{"formula": "MgSrBaH6", "sg": "P3m1", "xc": "HSE06 hybrid DFT", "enthalpy of mixing ΔH_mix from the P-3m1 end members Ba2MgH6 and Sr2MgH6 [meV/atom]": 9.814}